DFT results

[PBE+D3(BJ)] TiPS3 (space group R-3), +2% biaxial strain in the (0001) plane: unit-cell parameter a = 5.979 angstrom, lattice parameter c = 17.92 angstrom, D_calc = 3.143 g/cc, avg. NN distance r_NN = 2.160 angstrom, shortest P–X distance (X in the first shell) = 2.076 angstrom, maximum distance from P to its first-shell neighbors = 2.205 angstrom
[DFT-PBE] NiPtFeMn (space group Pmmm), +1.6% uniaxial strain along [100]: average DOS within approximately ±0.2 eV of the Fermi level = 1.112 states/eV per atom, spin polarization ratio near the Fermi energy = -36.40 %, largest single-site spin moment (m_max) = 3.311 Bohr magnetons, energy difference ΔE with respect to the unstrained lattice = 1.463 meV/atom, uniaxial normal stress (compression negative) = 2.306 GPa